Computed values

trigonal SrIn2Sn2 in P-3m1
functional: r2SCAN meta-GGA
ε″ (interband, 0.5 eV): 16
ε″ (interband, 0.75 eV): 8.0
ε″ (interband, 1 eV): 7.3
ε″ (interband, 1.25 eV): 11
ε″ (interband, 1.5 eV): 19
ε″ (interband, 2 eV): 24

monoclinic K2NdTbSe4 in P2/m
functional: r2SCAN+rVV10
electron effective mass m*: 0.56 m_0

cubic ScIrCuAl in F-43m
functional: r2SCAN meta-GGA
volume: 14.9 Å³/atom

K3VBr6 in R-3c
functional: r2SCAN+U+rVV10
formation energy from the elements: -1.62 eV per atom